First-principles data

## Sc5Pt4Sn (space group P4/mmm), (101) surface, 12.8 Å film
LDA results
calculated band gap: 0.0 eV

## Sn<sub>2</sub>MnTiSr<sub>6</sub>O<sub>14</sub> (space group Amm2)
PBEsol results
calculated band gap: 1.0 eV

## NbPdZn<sub>2</sub> intermetallic (space group P4/mmm), (110) face, 8.1 Å thick
rMS-RPBEl results
calculated band gap: 0.0 eV

## Pt<sub>7</sub>Ga<sub>2</sub>Sn intermetallic (space group I4/mmm)
PBEsol results
calculated band gap: 0.0 eV

## In<sub>6</sub>TeS<sub>3</sub>Se<sub>2</sub> (space group Cm)
PBE0@PBE results
calculated band gap: 1.9 eV

## Mg<sub>3</sub>Pt<sub>7</sub> intermetallic, (100)-oriented film, thickness ≈ 14 Å, indexed as {110} in the underlying cubic cell, In substituted for the outermost Mg
HSE06 results
calculated band gap: 0.0 eV

## Zr2PdAl2 (space group P4/mbm)
LDA results
calculated band gap: 0.0 eV

## barium thallium antimonide BaTlSb (space group P6<sub>3</sub>mc), (11-20) face, 9.7 Å thick
HISS+SOC results
calculated band gap: 1.0 eV

## LaAgF4 (space group P4/mmm), (101) surface, 6.6 Å film
vdW-DF-cx results
calculated band gap: 3.1 eV

## Cu3Au-type Ir<sub>3</sub>Ta
LDA results
calculated band gap: 0.0 eV

## CoNi<sub>5</sub>Zn<sub>6</sub> intermetallic (space group Cmmm), (010) face, 5.8 Å thick
SOGGA results
calculated band gap: 0.0 eV

## ordered Hf<sub>0.5</sub>Ti<sub>0.5</sub>FeIrGa (space group P-4m2)
HSE06 results
calculated band gap: 1.3 eV

## Co3Ag2Cu2 (space group I4mm), (100) surface, 6.6 Å film
HISS results
calculated band gap: 0.0 eV

## Pt<sub>5</sub>Al intermetallic (space group P4/mmm), (110) face, 7.9 Å thick
LDA results
calculated band gap: 0.0 eV

## yttrium indium nitride Y<sub>2</sub>InN (space group Cmcm)
mBEEF results
calculated band gap: 0.0 eV

## MgZr3Ti2 (space group P4/mmm)
HSE06 results
calculated band gap: 0.0 eV